Formula	Case	Theory	Remark	Result
low-cristobalite SiO₂(101) carrying 4.9 single silanol (≡Si–OH) sites per nm²	etch step (*O)3SnF + HF(g) + H2O(g) → (*O)2SnF2···*OH + H2O(g) (HF adding across the Sn-O back bond, with H2O as the proton's relay; Sn in place of the reacting Si atom), A_cell = 1.63 nm²	r2SCAN+rVV10	this method missed its lab check on barriers; no saddle was found; the barrier from the intact adsorbed state is unknown	E_act (measured from the beginning of the reaction pathway) 0.00 eV; overall activation energy (maximum energy rise from any state to any later state, desorption included) 0.88 eV
a 2-atom Cu cluster on bare Ge(100), with buckled dimers (p(2×2))	unreacted with the surface	r2SCAN+rVV10	this method missed its lab check; an atom lies within the surface	energy of the heaped or upright form less the flat-lying form 0.48 eV